First-principles data

According to r²SCAN, a dilute O atom occupying a B lattice site in Cr<sub>2</sub>B (I4/mcm) (remark: with a chemical potential of -0.85 eV for the replaced atom) has a heat of solution ΔH<sub>sol</sub> from the pure element of 0.30 eV.